Compound  Case  Functional  Remark  Core-level Ir 4f7/2 binding energy (from the Fermi level, calibrated to one measured line) [eV]  Core-level Ir 4f7/2 binding-energy shift (relative to the substrate's own line) [eV]  Initial-state part of the Ir 4f7/2 shift (relative to the substrate's own line) [eV]  Final-state (screening) part of the Ir 4f7/2 shift (relative to the substrate's own line) [eV]
clean Ir(111) surface  surface Ir atom (bonded to H and 9 Ir, and to Si of the adsorbate; 0.1 Å above the adsorbate-free surface's top heavy atom; one of 3 alike) beside reacted SiH3(NEt2) (split into C4H10NSi (on Ir) and 3 × H (on Ir)), coverage 0.98 × 10¹⁴ cm⁻²  r2SCAN ΔSCF on r2SCAN+rVV10 geometries  its lab check passed, but had no case like this; other products may be lower  60.49  -0.32  -0.49  0.17